Calculated properties

compound & space group & case & functional & remark & nickel-61 quadrupolar coupling constant C$_{Q}$ [MHz] \\
\hline
HfSiO$_{4}$ & I4$_{1}$/amd & Ni at the Hf position (NiHf), charge -1, spin 3/2, about Cs symmetry, nucleus: Ni with 6 O at 1.99 to 2.13 Å, part of the defect and with the most spin & DD-PBE0 on HSE06 geometries & not checked against measurements & -65.3 \\